Crystal, Symmetry, Case, Functional, Remark, Effective mass of electrons [m_0]
ordered Hf0.75Ti0.25O2, #123, -, PBE, doubtful, 2.11
ordered Ga0.5Al0.5P0.75As0.25, #38, applied [001]–[010] shear of +5.4%, SCAN, doubtful: the result may have an error that comes from the set-up or the analysis, 0.35
K3TaO8, #121, -, r²SCAN+D3(BJ)-ATM, -, 1.50
K4HgP2, R-3m, -, PBEsol, -, 0.29
MgZnSnSe4, #40, -, PBEsol, -, 0.15
B4AlNAs4, R3m, -, BLYP, -, 0.45
ordered Mg0.25Cd0.25Zn0.5Se, #38, -, PBE, -, 0.13
ordered Zn0.75Hg0.25Se, #6, -, PBEsol, -, 0.05
ordered In0.2Ga0.4Al0.4As, #8, +2% axial strain in the [010] direction, PBEsol, -, 0.04
TiSi2O6, #21, (001) in-plane biaxial strain of -1.5%, PBE, doubtful, 3.28
Ge4SSe2Te, Pm, +1% uniaxial strain along [010], GLLB-SC, doubtful, 0.26
NaLaHfSnO6, I-4, "+1.6% uniaxial strain along [110], other dimensions held", MS2, -, 0.58
chalcopyrite LiInS2, #122, -, SCAN, -, 0.32
MgZn2O3, P3m1, -, PBEsol, -, 0.20
Ba3ZrSn2O9, #123, -, PBEsol, -, 0.26
Ti3SiO8, #12, -, PBE, doubtful, 0.95